First-principles data

Compound	Space group	Case	Functional	Remark	Result
tetragonal Bi3O2S3	I4/mmm	Cl at the O position	DD-RSH-CAM	further charges may be stable	transition level ε(+1/0) measured from the VBM 0.77 eV; transition level ε(+1/0) measured down from the CBM 0.00 eV
monoclinic ordered AgIn0.5Ga0.5TeSe	C2	Se-site vacancy	DD-RSH-CAM	-	transition level ε(+2/0) measured from the VBM 0.51 eV; transition level ε(+2/0) measured down from the CBM 0.96 eV